DFT results

When a substrate-free HfO$_2$ film with a thickness of 8 cation layers, cut parallel to the (110) plane of the polar Pca21 crystal (polar axis along c, 2 H$_2$O adsorbed on each surface per 36 Å² cell) is calculated with PBEsol on r²SCAN+rVV10 geometries (remark: not checked against measurements), the energy with respect to the bulk monoclinic (P21/c) phase and isolated H$_2$O at 0 K is 81.5 meV per cation and the energy of the parent bulk crystal relative to the bulk monoclinic (P21/c) phase is 60.0 meV per cation. We ran one-shot HSE06 on r²SCAN+rVV10 orbitals and geometries on an unsupported 4-cation-layer ZrO$_2$ (110) slab cleaved from the centrosymmetric orthorhombic Pbcn phase (reference cell for hkl: 5.0 × 5.6 × 5.2 Å, adsorbate loading per face: 2 H$_2$O per 39 Å²) (remark: not checked against measurements; the Pbcn crystal isn't quite a minimum; it may have no barrier to the lower form; only metastable) and found that its energy with respect to the bulk monoclinic (P21/c) phase and isolated H$_2$O at 0 K is 134.0 meV per cation. When an unsupported 8-cation-layer Hf$_{0.5}$Zr$_{0.5}$O$_2$ (011) slab cleaved from the monoclinic P21/c phase (alternating planes of hafnium and zirconium, uptake of 2 H$_2$O per 38 Å² cell on each face) is calculated with one-shot HSE06 on r²SCAN+rVV10 orbitals and geometries (remark: not checked against measurements), the energy with respect to the bulk monoclinic (P21/c) phase and isolated H$_2$O at 0 K is 43.3 meV per cation.